DFT results

Compound & Space group & Case & Functional & Remark & Result \\
\hline
a-SiO2 with 4.1 surface OH sites per nm² & - & band of the Si-O stretch of OH bonded to Si (mixed with the motion of the slab's own bonds; the lower in wavenumber of 2 such; one mode per cell) at the reacting site before the step O-SiHCl2* + H2O → O-SiHCl(OH)* + HCl (earlier: SiHCl3 binds at O-H and loses Cl as HCl), 1.5 nm² cell & DFT (PBEsol) & such values missed their lab check in r2SCAN+rVV10; one small patch, and a learned potential made the glass & vibrational frequency in the harmonic approximation 919 1/cm \\
diamond cubic silicon & Fd-3m, No. 227 & hydrogen-indium pair (H_i–In_Si), charge 0, C1 but nearly Cs symmetry, local vibrational mode: the highest of 2, mainly a stretch of Si-H & HSE06 at r2SCAN's lattice & rough, as the stretch pulls hard on its neighbours & harmonic wavenumber for a supercell of 64 lattice sites with single-k-point sampling 2278 1/cm \\
beta-silicon nitride & - & silicon-magnesium pair (Si_N–Mg_Si), charge -2, C1 but nearly Cs symmetry, local vibrational mode: the 2nd highest of 4 found about its light atoms, mostly of atoms other than the defect's Mg & DFT (r2SCAN) & further local modes may be missing & vibrational frequency in the harmonic approximation 1198 1/cm \\
monoclinic hafnia & - & nitrogen-silicon pair (N_i–Si_Hf), charge +1, C1 symmetry, local vibrational mode: the 2nd highest of 4, mainly a stretch of O-Si & PBEsol at r2SCAN's lattice & its lab check passed, but had no case like this & vibrational frequency in the harmonic approximation 944 1/cm \\